Within PBEsol, HfZr2Nb2N5 (Cm) (+3% uniaxial strain along [010]) (remark: doubtful) is found to have an energy relative to the unstrained cell of 11.66 meV/atom.